Within HSE06 hybrid DFT, Bi₃Sb₅P₆Se₂ in #8 (remark: doubtful: it relaxed to a cell whose proportions differ from the given one's by over 8%) is found to have a calculated band gap E_g of 0.00 eV.
Within DFT (PBEsol), a (110)-oriented surface of AlSc₂Y₂N₅ in #12 (12.1-Å-thick slab) is found to have a calculated band gap E_g of 0.78 eV.
NbTiSe₄ in #12 was studied in DFT (PBEsol), where its calculated band gap E_g equals 0.00 eV.
Within HISS, Ti₂Hf₄SiGe₃ in #38 is found to have a calculated band gap E_g of 0.00 eV.
Within r2SCAN+SOC, a (100)-oriented surface of Cu₃Pd in #139 (3.7-Å-thick slab) is found to have a calculated band gap E_g of 0.00 eV. Measurements on bulk Cu3Pd (Fm-3m) find a band gap of 0 eV (a metal, no gap).
PdRh₂Ru in #166 was studied in vdW-DF3-opt2, where its calculated band gap E_g equals 0.00 eV.
Within HSE06 hybrid DFT, a thin (112̄0)-oriented layer of CuYP (roughly 8 angstroms thick, using the ordered phase's crystallographic axes, outermost copper atoms replaced by silver) is found to have a calculated band gap E_g of 0.00 eV.
Cu₂CdO₃ in #59 was studied in OFR2, where its calculated band gap E_g equals 0.00 eV.